Simulation summary

[r2SCAN] monoclinic Cd2 Cl6 Ru1 in C2/m, No. 12, (0 0 1) surface plane: VBM depth below vacuum = 5.76 eV
[r2SCAN] tetragonal ordered Mg0.5Zn0.5AlAsTe in P-421m, No. 113, (0 0 1) surface plane: VBM depth below vacuum = 5.37 eV
[r2SCAN+rVV10] rhombohedral Cs1 P2 Pa1 in R-3m, No. 166, (0001) surface plane: VBM depth below vacuum = 1.36 eV
[r2SCAN+rVV10] tetragonal TlGaSe2 (thallium gallium diselenide) in I4/mcm, No. 140, (1 1 0) surface plane: VBM depth below vacuum = 4.68 eV
[r2SCAN] monoclinic Ba4 O7 W1 in P21, No. 4, (0 0 1) surface plane: VBM depth below vacuum = 3.88 eV
[r2SCAN] tetragonal LiLuF4 (lithium lutetium fluoride) in I41/a, No. 88, (1 1 2) surface plane: VBM depth below vacuum = 8.69 eV
[r2SCAN+U+rVV10] triclinic Ni(NO3)2 (nickel nitrate) in P-1, No. 2, (0 1 -1) surface plane: VBM depth below vacuum = 7.47 eV
[r2SCAN] trigonal Hf5 S18 Sb3 Ta1 Tl2 in P321, No. 150, (0001) surface plane: VBM depth below vacuum = 5.06 eV
[r2SCAN] tetragonal Al1 Au1 Te2 in I-42d, No. 122, (1 1 0) surface plane: VBM depth below vacuum = 5.24 eV
[r2SCAN+rVV10] hexagonal Tl3VO4 (thallium(I) orthovanadate) in P63, No. 173, (10-10) surface plane: VBM depth below vacuum = 5.58 eV
[r2SCAN] monoclinic ZnInGaO4 (indium gallium zinc oxide) in P2/m, No. 10, (0 0 1) surface plane: VBM depth below vacuum = 6.91 eV
[r2SCAN] monoclinic AgTaO3 (silver tantalate) in C2/m, No. 12, (0 0 1) surface plane: VBM depth below vacuum = 5.85 eV
[r2SCAN] NaSr3SbO6 in C2/c, (11-1) surface: VBM depth below vacuum = 4.38 eV
[r2SCAN] orthorhombic Ca1 S5 Si2 in Cmce, No. 64, (0 0 1) surface plane: VBM depth below vacuum = 6.61 eV
[r2SCAN+rVV10] orthorhombic Ag1 Rb2 Se4 V1 in Fddd, No. 70, (0 0 1) surface plane: VBM depth below vacuum = 4.49 eV
[r2SCAN+rVV10] KThPa2O3N3 in C2/m, (001) surface: VBM depth below vacuum = 1.08 eV
[r2SCAN] orthorhombic Ag1 Cd1 O4 V1 in Pnma, No. 62, (1 1 0) surface plane: VBM depth below vacuum = 6.75 eV
[r2SCAN+rVV10] orthorhombic In1 La3 Se6 in Cmc21, No. 36, (1 1 0) surface plane: VBM depth below vacuum = 5.12 eV
[r2SCAN+rVV10] PdO2 in P-3m1, (0001) surface: VBM depth below vacuum = 7.74 eV
[r2SCAN] NaAlC in P4/nmm, (001) surface: VBM depth below vacuum = 1.60 eV
[r2SCAN+rVV10] trigonal ordered Na0.75Li0.25BeSb in P-3m1, No. 164, (0001) surface plane: VBM depth below vacuum = 3.57 eV
[r2SCAN+rVV10] cooperite (platinum(II) sulfide), (1 0 1) surface plane: VBM depth below vacuum = 5.66 eV
[r2SCAN+rVV10] monoclinic Hg1 Mg2 Se3 in Cc, No. 9, (0 1 0) surface plane: VBM depth below vacuum = 6.32 eV
[r2SCAN+U+rVV10] monoclinic Fe1 O5 Re1 in C2/c, No. 15, (1 0 0) surface plane: VBM depth below vacuum = 7.36 eV
[r2SCAN] tetragonal Al1 As1 S4 in P-42c, No. 112, (0 0 1) surface plane: VBM depth below vacuum = 6.71 eV
[r2SCAN] Au2SiO3 in C2/c, (001) surface: VBM depth below vacuum = 6.02 eV
[r2SCAN+U] tetragonal NiTa2O6 (nickel tantalate) in P42/mnm, No. 136, (1 1 0) surface plane: VBM depth below vacuum = 7.43 eV
[r2SCAN] LiBaCaNbO5 in P4/nmm, (101) surface: VBM depth below vacuum = 4.45 eV
[r2SCAN] monoclinic CuV2O6 (copper metavanadate) in P21/c, No. 14, (1 0 2) surface plane: VBM depth below vacuum = 8.41 eV
[r2SCAN] Ti2Co2GeTe in P-4m2, (112) surface, no spin: VBM depth below vacuum = 4.04 eV
[r2SCAN] monoclinic As1 B1 Ca1 O5 in C2/c, No. 15, (0 0 1) surface plane: VBM depth below vacuum = 6.43 eV
[r2SCAN+rVV10] CsYTe4 in I4/mcm, (001) surface: VBM depth below vacuum = 1.13 eV